Simulation summary

HSE06 on r²SCAN geometries run on InGaZnO4 with an amorphous structure, O atom (bonded to 1 In, 1 Ga and 2 Zn; 3.32 Å from the defect) at an O vacancy holding one H (charge -1; as H on metal; the missing O was bonded to 3 In and 1 Zn; nearest metals Zn at 1.6 Å, In at 1.9 Å, In at 2.4 Å, In at 2.4 Å and Ga at 3.5 Å) (remark: such values missed their lab check; a learned potential made the glass; metals trap two of the electrons, and in HSE06 such forms are almost never as stable as charge +1) finished: quadrupole coupling C_Q of ¹⁷O = 2.11 MHz